DFT results

crystal, symmetry, functional, formation energy from the elements [eV/atom]
Ni₃Zn₃Ge, R3̄m, vdW-DF-C09, -0.2